Simulation summary

formula & symmetry & case & functional & remark & result \\
\hline
3C-SiC & F-43m & Al on Si's site next to B on Si's site, 3C polytype, charge -1, Cs symmetry & HSE06 at r2SCAN's lattice & - & mean distance from B to 3 C neighbours (for the defect's B) 1.718 Å \\
Ru substituting for Co at the coincidence interface of Si-terminated CoSi2(111) with Ru(0001) & - & most stable solute site, one solute atom every 0.86 nm², 7:13 match of surface cells, rotated 5.2°, Ru strained 2% and 2% in-plane & r²SCAN & an idealized interface, with no sites tried inside the Ru & shortest Ru-Si distance from the solute 2.47 Å; shortest Ru-Ru distance from the solute 2.84 Å; Bader charge of the Ru solute -0.82 e; Voronoi volume of the Ru solute 13.6 Å³ \\
FE Hf$_{0.5}$Zr$_{0.5}$O$_{2}$(111) (Pca2_1) between (111)-oriented platinum plates with no voltage across them & - & t$_{FE}$ = 8 cation layers, ordered alloy, Pt (FCC) strained to match the FE, single domain, abrupt metal/FE interfaces, P = 0 for cubic fluorite & TASK on r2SCAN+rVV10 geometries & the same calculation in r2SCAN+rVV10 missed its lab check; an electrode reconstructed; includes any change in the interface's bonding & change in the electron barrier on polarization switching (pointing away from the electrode minus toward it) 0.05 eV \\
amorphous Ga-Zn mixed oxide with a molar Ga-to-Zn ratio of 1:5 & - & Zn atom (bonded to 4 O at 1.96 to 2.02 Å), non-defective cell, melt-quench realization 4 & HSE06 on r2SCAN geometries & such values missed their lab check; a learned potential made the glass; the sign means little, as η is near 1 & quadrupole coupling C_Q of ⁶⁷Zn 5.9 MHz \\
GaN in the flat-layer P6_3/mmc-type hexagonal structure (planarity imposed), with Mg on 16.7% and Si on 16.7% of cation sites & - & Ga$_{32}$Mg$_{8}$Si$_{8}$N$_{48}$ SQS supercell, one configuration, coherent with wurtzite (0001) at +2% biaxial strain & r2SCAN+rVV10 & not checked against measurements & lattice constant a 3.228 Å; lattice constant c 4.726 Å \\
reaction SiCl$_{2}$F$_{2}$* → SiCl$_{2}$F* + F* on Si-terminated ZrSi$_{2}$(021) (axes c < a < b) & - & - & harmonic transition-state theory on RPBE//rev-vdW-DF2 & DFT didn't follow the whole path & log10 of the backward rate constant in s⁻¹ (300 °C, per site at unit coverages) -0.4; log10 of the reaction probability per collision from the gas (300 °C) -14.4 \\
isolated slab with 2 metal-atom layers built from bulk ferroelectric Pca21 ZrO$_{2}$ in the (111) orientation & - & c is the polar axis, 4 O per 46 Å² exchanged for F on each surface (2 F per O), faces assigned from the as-cleaved polarization & r2SCAN on r2SCAN+rVV10 geometries & not checked against measurements; the film left that phase as it relaxed, and what it became depends on the search; the phase may yet survive in DFT & vacuum level at the polarization's positive face minus that at its negative face -0.12 eV \\
amorphous In-Zn mixed oxide with a molar In-to-Zn ratio of 1:2 & - & H atom (neighbours Zn at 1.67 Å (which has 3 O), Zn at 1.70 Å (3 O); nearest O at 2.61 and 2.81 Å) at an O vacancy holding one H (charge +1; as H on metal; the missing O was bonded to 1 In and 3 Zn; nearest metals Zn at 1.9 Å, Zn at 2.0 Å, In at 2.3 Å, Zn at 2.6 Å and Zn at 3.4 Å) & LAK on r2SCAN geometries & such values missed their lab check, which had only other elements; a learned potential made the glass & quadrupole coupling C_Q of ²H 0.058 MHz; field-gradient asymmetry η 0.38 \\
one cadmium atom on free-standing monolayer 1H-WS$_{2}$ with oxygen in place of one sulfur of the upper face & - & deposited from above, final relaxed position & r2SCAN+rVV10 & - & Bader charge of Cd 0.16 e; Hirshfeld moment of Cd 0.00 μB; net spin moment 0.0 μB; shortest Cd-O distance 2.67 Å \\
clean (0001)-oriented ruthenium surface & - & one impact of a neutral 75 eV Ar atom, target at 0 K, bombarded at normal incidence, line of incidence 0.77 Å from Ru in the surface plane and 1.30 Å from Ru 2.0 Å beneath it, depth zero at the highest host atom, negative on the vacuum side & r2SCAN molecular dynamics & one trajectory, not a mean & depth of the projectile (at 19.6 fs) -0.75 Å; depth of the projectile (at 25 fs) -0.50 Å; depth of the projectile (at 42.8 fs) -0.80 Å; depth of the projectile (at 59.3 fs) -1.85 Å; depth of the projectile (at 74.7 fs) -3.02 Å; depth of the projectile (at 89.9 fs) -4.18 Å \\
reaction Zr(CH3O)(MeCp)2(CH3)* → Zr(cyclo[C(CH2)CHCHCHCH])(CH3O)(MeCp)(CH3)* + H* on Al-terminated D023-ZrAl3(110) & - & - & harmonic transition-state theory on RPBE//rev-vdW-DF2 & the reactant is unbound in this method, so this means little & log10 of the forward rate constant in s⁻¹ (200 °C) -4.4; log10 of the forward rate constant in s⁻¹ (300 °C) -1.4; log10 of the forward rate constant in s⁻¹ (400 °C) 0.7 \\
β-Si3N4(0001) with 6.0 NH2 and 6.0 NH per nm² & - & etch step (*N)2SnF2 + HF(g) → (*N)SnF3···*NH (HF adding across the Sn-N back bond; once the site has reacted with 1 HF; Sn in place of the reacting Si atom; the site also has a dative bond to *NH2), 1.50 nm² cell & r2SCAN+rVV10 & not checked against measurements & adsorption energy before reaction (negative if bound) -0.87 eV; reaction energy (from the separated reactants to the product) -0.97 eV \\
initially bare Ag(111), after adsorbing 6.9 N per nm² & - & 0.86 nm² cell & rev-vdW-DF2//r2SCAN+rVV10 & a rebuilt layer, which a real surface needn't reach; r2SCAN+rVV10 missed its lab check on level shifts & work function 6.12 eV; change in work function from the unmodified surface 1.38 eV \\
Ir & Fm-3m & randomly placed W atoms on Ir sites, defect-to-lattice-site ratio 5.8:100 & GGA-PBEsol & - & density of states at the Fermi level 0.86 states/(eV atom) \\
bixbyite In2O3 & Ia-3 & Ti on In's site next to interstitial O, charge +1, on the In site with 6 O at 2.13 to 2.23 Å, atom: Ti with 7 O at 1.97 to 2.15 Å, part of the defect & PBEsol ΔSCF on r2SCAN geometries & such values missed their lab check, which had only other elements & core-level Ti 2p binding-energy shift (relative to Ti on In's site at charge +1) -0.08 eV \\
aqueous-phase [Cu(C$_{5}$H$_{10}$NO$_{2}$S)(H$_{2}$O)$_{3}$]+ & - & octahedral, doublet, ligand bound by 1 amine N, 1 carboxyl O and 1 thioether S; ligand, in any protonation state: L-methioninate & B3LYP-D4/C-PCM with no outer waters & - & O-H bond length of the most positive H 0.972 Å; zero-point energy 604.1 kJ/mol; coordination number of Cu 6 \\
HfO$_{2}$ (polar orthorhombic Pca2₁) doped with Y on 6.25% of the cation sublattice and charge-balanced by vacancies on 1.56% of O sites & - & biaxially strained (-2%) (001) film, single Hf$_{30}$Y$_{2}$O$_{63}$ SQS, coherent polarization reversal through the tetragonal structure & GGA-PBEsol & not checked against measurements & switching barrier 56.7 meV per formula unit; energy of the reversed state relative to the start, with the dopants left in place 18.4 meV per formula unit; spontaneous polarization (half the charge switched along c) 54.7 μC/cm² \\
sapphire (Al$_{2}$O$_{3}$) & - & vanadium dopant on an Al site, charge 0, spin 1, about C3 symmetry, nucleus: Al with 6 O at 1.85 to 1.99 Å, 2.69 Å from the atom with the most spin & r2SCAN on HSE06 geometries & - & quadrupole coupling eQVzz/h of ²⁷Al 2.67 MHz; net spin on the atom (in its Voronoi cell) 0.000 electrons \\
amorphous In-Zn mixed oxide with a molar In-to-Zn ratio of 1:5 & - & O atom (of a hydroxyl; neighbours Zn at 2.03 Å (which has 4 O), In at 2.24 Å (6 O), In at 2.26 Å (5 O); H at 1.011 Å; 1.01 Å from the defect) at interstitial H (charge +1; as a hydroxyl; nearest metals Zn at 2.3 Å, Zn at 2.4 Å, In at 2.5 Å, In at 2.7 Å and Zn at 2.9 Å) & HSE06 on r2SCAN geometries & such values missed their lab check; a learned potential made the glass & quadrupole coupling C_Q of ¹⁷O -3.62 MHz; field-gradient asymmetry η 0.27 \\
bare (110)-oriented molybdenum surface & - & surface Mo atom (bonded to 10 Mo, and to Cl and Al of the adsorbate; 0.1 Å above the adsorbate-free surface's top heavy atom; one of 2 alike) beside reacted AlMeCl2 (split into CH3Al (on Mo) and 2 × Cl (on Mo)), coverage 0.89 × 10¹⁴ cm⁻² & r2SCAN on r2SCAN+rVV10 geometries & other products may be lower & Bader charge of Mo (ground state) -0.10 e; Bader charge of Mo (with the core hole, counting its charge) -0.53 e; range of the initial-state Mo 3d5/2 shifts over the like atoms (highest less lowest) 0.13 eV \\
amorphous SiO2 on amorphous InGaZnO4 & - & In atom (bonded to 6 O at 2.03 to 2.27 Å; bonded to the added O; 4.6 Å into the amorphous InGaZnO4 from the interface) at interstitial O (charge -2; 3.6 Å into the amorphous InGaZnO4 from the interface) in a stack & HSE06 ΔSCF & atoms' shifts narrowly missed their lab check; one small model of the interface; includes a wider rearrangement of the stack & core-level In 3d binding-energy shift (relative to the mean line inside the amorphous InGaZnO4 without the defect) -1.06 eV \\
gaseous Ga(NHMe) & - & name: (methylamido)gallium & G0W0@ωB97X-D3(BJ)//ωB97X-D3(BJ) & not checked against measurements & binding energy of occupied level 2 (counted from the highest, with levels of like energy grouped) 8.8 eV; binding energy of occupied level 3 (counted from the highest, with levels of like energy grouped) 13.0 eV; binding energy of occupied level 4 (counted from the highest, with levels of like energy grouped) 14.4 eV; binding energy of occupied level 5 (counted from the highest, with levels of like energy grouped) 14.7 eV; binding energy of occupied level 6 (counted from the highest, with levels of like energy grouped) 16.1 eV; binding energy of occupied level 7 (counted from the highest, with levels of like energy grouped) 21.3 eV \\
the reaction Si2Cl6* → SiCl2SiCl3* + Cl* on Si-terminated Mo3Si(110) precovered with 3.0 PF3 per nm² & - & 1.35 nm² cell & optB88-vdW//rev-vdW-DF2 & the same calculation in rev-vdW-DF2 missed its lab check on clean surfaces' barriers; the layer rearranges into a higher form than its reference, and a lower one may exist & activation barrier from the adsorbed reactant 0.42 eV \\
cubic Y$_{2}$O$_{3}$ & - & complex formed by a F dopant on an O site and a vacant O site, in the lowest-lying minimum on its diffusion path & r²SCAN & the pair may not be bound; a rival form or path lies close; an unsure charge correction; not checked against measurements & relaxation volume (charge +3, Fermi level at the valence band top) 5.2 Å³; relaxation volume (charge +3, Fermi level at the conduction band bottom) 18.2 Å³ \\
amorphous indium gallium zinc oxide with an atomic ratio of In:Ga:Zn = 2:1:1 & - & O atom (bonded to 4 In; 2.95 Å from the defect) at an O vacancy holding two H (charge +2; as one H on metal and a hydroxyl; the missing O was bonded to 1 In, 2 Ga and 1 Zn; nearest metals Ga at 1.7 Å, Zn at 2.0 Å, In at 2.2 Å, Ga at 2.9 Å and In at 3.8 Å) & LAK on r2SCAN geometries & such values missed their lab check; a learned potential made the glass & quadrupole coupling C_Q of ¹⁷O 2.95 MHz \\
gaseous Cr(CO)4(PMe3) & - & name: tetracarbonyl(trimethylphosphine)chromium & binary-encounter-Bethe (BEB) theory on G0W0 levels//ωB97X-D3(BJ) & not checked against measurements & total electron-impact ionization cross section at 50 eV 27.7 Å²; total electron-impact ionization cross section at 70 eV 30.0 Å²; total electron-impact ionization cross section at 100 eV 29.9 Å²; total electron-impact ionization cross section at 200 eV 24.7 Å²; total electron-impact ionization cross section at 500 eV 15.0 Å²; total electron-impact ionization cross section at 1000 eV 9.22 Å² \\
trigonal NbLiO$_{3}$ & - & Cu dopant on a Nb site & r²SCAN & the spin is unsure & unpaired electrons (charge +3) 1; unpaired electrons (charge +2) 4; unpaired electrons (charge -2) 2; unpaired electrons (charge -3) 1; unpaired electrons (charge -4) 0.0; local moment on the Cu atom (charge +3, in its PAW sphere) 0.46 μB \\
NO/α-cristobalite SiO$_{2}$(101) with 4.9 Si–CH$_{3}$ nm⁻² & - & coverage 0.61 per nm², reacted: CH3NO (with CH3 from the surface, on Si) & ωB97M-V//r2SCAN+rVV10 & not checked against measurements; other products may be lower & reactive adsorption energy from the gas (negative if exothermic) -0.61 eV \\
VCl$_{4}$ + SiH$_{2}$I$_{2}$ → VCl$_{3}$I + SiH$_{2}$ClI ligand-exchange transition state in the gas phase & - & on the doublet potential energy surface & ωB97X-D3(BJ) & - & magnitude of the imaginary frequency 119 cm-1; total Hirshfeld charge on the first reactant's atoms -0.12 e; net spin population on the first reactant's atoms 1.02 \\
IrO$_{2}$ & P4$_{2}$/mnm & dissolved V, rich limits from the elemental reference phases or the onset of spontaneous vacancy formation, neglecting secondary compound phases & PBEsol on r2SCAN geometries & not checked against measurements & equilibrium activation energy of diffusion as an interstitial, from its most stable site (Ir-rich) 4.81 eV; equilibrium activation energy of diffusion as an interstitial, from its most stable site (O-rich) 7.46 eV \\
TaC & Fm-3m & free-standing 0.62 nm diameter [100] nanowire, 12 atoms per unit cell, composition Ta$_{6}$C$_{6}$ & PBEsol on rescaled r2SCAN geometries & this method missed its lab check on elements' work functions & work function 3.46 eV \\
Ge-Si bond oxidation by H$_{2}$O$_{2}$ + H$_{3}$O⁺ (aqueous, Ge(SiH$_{3}$)(OH)$_{2}$-SiH$_{3}$ cluster as a model for SiGe) & - & 3 extra explicit H2O, preassociated etchant at 1 mol/L, multistep oxidation & ωB97M-V/SMD//B3LYP-D4 & this method missed its lab check & electronic energy of the third transition state relative to the separated reactants (2 Ge-O bonds form, O-O breaks and 2 H transfers) 8.9 kJ/mol \\